First-principles data

| Compound | Space group | Functional | G_VRH [GPa] | Isotropic Young's modulus in the Voigt–Reuss–Hill (VRH) scheme [GPa] | Single-crystal elastic constant C11 [GPa] | Single-crystal elastic constant C12 [GPa] | Single-crystal elastic constant C13 [GPa] | Single-crystal elastic constant C33 [GPa] |
|---|---|---|---|---|---|---|---|---|
| NiCuSb2 | P-3m1 | PET-OMAD-S (machine-learned potential) | 40.38 | 106.2 | 146.9 | 70.90 | 68.75 | 152.9 |
| Pb8S3SeTe4 | R-3m | PET-OMat-S (machine-learned potential) | 21.47 | 54.80 | 68.06 | 24.69 | 31.30 | 56.79 |